Calculated properties

With GGA-PBEsol, we obtain for the Ni-In compound Ni₃In₄ (C2/m, No. 12) an average volume per atom of 17.5 Å3/atom. With GGA-PBEsol, we obtain for the Ti-Ni-Cu compound TiNiCu₂ (P2₁/m, No. 11) an average volume per atom of 12.2 Å3/atom.